DFT results

We ran RPBE at r²SCAN's lattice on the vacancy-H pair (Vac_Si–H_i) in β-silicon nitride (charge -3, Cs symmetry, local vibrational mode: the 2nd highest of 2 found about its light atoms, a bend or wag of H across its bond to N) and found that its harmonic vibrational frequency is 1174 cm^-1.
We ran PBEsol at r²SCAN's lattice on Ti on Si's site next to interstitial C in 4H-SiC (space group P63mc) (4H polytype, charge 0, Cs symmetry, local vibrational mode: the 3rd highest of 3, mostly of atoms other than the defect's C, in a phonon gap) (remark: its lab check passed, but had no case like this) and found that its harmonic vibrational frequency is 658 cm^-1.
We ran r²SCAN on the Au-H pair (Au_Si–H_i) in diamond cubic silicon (charge -2, C3v symmetry, local vibrational mode: the only one, mainly a stretch of Au-H) and found that its harmonic vibrational frequency is 1940 cm^-1, its harmonic frequency calculated in the 64-atom host supercell with one k-point is 1936 cm^-1 and its harmonic LVM frequency ω after D-for-H substitution at the defect is 1375 cm^-1.
We ran GGA-PBEsol on the band of the rock of CH3 bonded to O (4 modes per cell) at the reacting site after the step O-H* + Si(nPr)(OMe)3 → O-Si(nPr)(OMe)2* + MeOH on amorphous SiO2 with 4.1 OH per nm² (1.5 nm² cell) (remark: such values missed their lab check in r2SCAN+rVV10; one small patch, and a learned potential made the glass; the product may have lower forms) and found that its intensity-weighted average harmonic wavenumber is 1151 cm^-1.
We ran r²SCAN+rVV10 on the band of the bend of OH bonded to Ge (the lower in wavenumber of 2 such; one mode per cell) at the reacting site after the step O-H* + SiMe3(NMe2) → O-SiMe3* + HNMe2 on 2×1-reconstructed (100) face of germanium with each row consisting of identically oriented OH–Ge–Ge–H dimers (1.3 nm² cell) (remark: the product may have lower forms) and found that its harmonic frequency is 916 cm^-1 and its harmonic wavenumber after deuteration (H → D) is 681 cm^-1.
When the Si-H pair (Si_Ga–H_i) in α-gallium nitride (charge 0, Cs symmetry, local vibrational mode: the 3rd highest of 11) is calculated with HSE06 at r²SCAN's lattice, the harmonic vibrational frequency is 1347 cm^-1.
We ran PBEsol at r²SCAN's lattice on the C-Zr pair (C_O–Zr_Al) in corundum (alumina) (charge -1, C1 symmetry, local vibrational mode: the 2nd highest of 2) (remark: its lab check passed, but had no case like this; may lie within the host's longitudinal optical band) and found that its harmonic vibrational frequency is 903 cm^-1.
When a loss peak (mostly the O-H stretch of hydrogen-bonded OH bonded to two Hf) in the infrared difference spectrum (after less before, reacting groups only, field normal to the surface, 20 cm-1 line width) of the step O-H* + O-HfCl3* → (O)2HfCl2* + HCl (earlier: HfCl4 binds at O-H and loses Cl as HCl) on hydroxylated m-HfO2(-111) (2.3 terminal OH and 2.3 μ-OH per nm²) (1.3 nm² cell) is calculated with r²SCAN+rVV10 (remark: such values missed their lab check in r2SCAN+rVV10; the product may have lower forms), the harmonic frequency is 3056 cm^-1.
We ran r²SCAN on interstitial N in HfZrO4 (space group Pc) (polar orthorhombic phase, Hf and Zr in alternate (001) planes, charge +3, C1 symmetry, local vibrational mode: the 2nd highest of 2) (remark: its lab check passed, but had no case like this; may lie within the host's longitudinal optical band) and found that its harmonic vibrational frequency is 800 cm^-1.
We ran rev-vdW-DF2 on the band of the rock of NH2 bonded to Al (mixed with the wag of NH2 bonded to Al; bend of NH bonded to Al and Hf; the lower in wavenumber of 2 such; one mode per cell) at the reacting site after the step N-H* + Hf(NMe2)4 → N-Hf(NMe2)3* + HNMe2 on AlN(10-10) passivated with one NH2 group on every outermost Al and one H atom on every outermost N (0.9 nm² cell) (remark: the product may have lower forms; less sure, as it couples to atoms that were held) and found that its harmonic frequency is 647 cm^-1.